{"formula": "Rh2Cr(10-10) slab", "sg": "No. 189", "case": "thickness t = 6.1 Å", "xc": "PBEsol", "density of states within about 0.2 eV of the Fermi energy [states/eV per atom]": 1.562, "near-E_F spin polarization [%]": 19.37, "maximum atom-resolved spin moment [Bohr magnetons]": 2.206}
{"formula": "Pd4Ge(100) slab", "sg": "No. 65", "case": "thickness t = 4.0 Å", "xc": "HSE06", "remark": "doubtful", "density of states within about 0.2 eV of the Fermi energy [states/eV per atom]": 0.264}
{"formula": "cubic perovskite CuKF3", "case": "neutral vacant fluorine site, calculated in a cell of 40 atoms", "xc": "r²SCAN", "mean outward NN displacement Δr around the defect [angstrom]": -0.077, "maximum atomic displacement in the host lattice [angstrom]": 0.169}
{"formula": "ordered Hg0.25Zn0.75S", "sg": "No. 6", "case": "neutral sulfur-on-mercury antisite defect (site 2 of 2), calculated in a cell of 32 atoms", "xc": "r²SCAN", "mean outward NN displacement Δr around the defect [angstrom]": -0.015, "maximum atomic displacement in the host lattice [angstrom]": 0.244}
{"formula": "Co2Se3", "case": "(0001)-oriented slab, with a thickness of about 10 Å", "xc": "HSE06", "remark": "doubtful: the cell's symmetry or starting geometry may have kept it from a lower structure", "computed band gap [eV]": 0.44}
{"formula": "Pt2SeS", "sg": "P4/mmm", "xc": "LDA", "density of states within about 0.4 eV of the Fermi energy [states/eV per atom]": 0.511}
{"formula": "Ir3Ni3GeSi5", "sg": "Pmm2", "xc": "r²SCAN", "cell volume per atom [Å³ per atom]": 12.8}
{"formula": "GaAgSr2", "sg": "No. 123", "case": "neutral silver-on-gallium antisite defect, calculated in a cell of 32 atoms", "xc": "r²SCAN", "mean outward NN displacement Δr around the defect [angstrom]": 0.013, "maximum atomic displacement in the host lattice [angstrom]": 0.025}
{"formula": "Ti3SiGe2", "sg": "No. 194", "case": "neutral vacant silicon site, 36-atom supercell, referenced to the pure elements", "xc": "PET-OMAD-S (machine-learned potential)", "E_f [eV]": 2.43}
{"formula": "ZrGeO4", "sg": "No. 15", "case": "zirconium-site tin, substitution level 1/4", "xc": "HSE06", "computed maximum gap around the Fermi energy [eV]": 4.679, "computed ε(lowest unoccupied) − ε(highest occupied) [eV]": 4.679}
{"formula": "ordered Sr2PtCd3Al3.5Ga0.5", "sg": "No. 121", "xc": "PBEsol", "remark": "doubtful", "density of states within about 0.4 eV of the Fermi energy [states/eV per atom]": 0.445}
{"formula": "Co3Pt4Ni2", "sg": "C2/m", "xc": "HISS", "density of states within about 0.2 eV of the Fermi energy [states/eV per atom]": 0.249, "near-E_F spin polarization [%]": -19.48, "maximum atom-resolved spin moment [Bohr magnetons]": 2.484}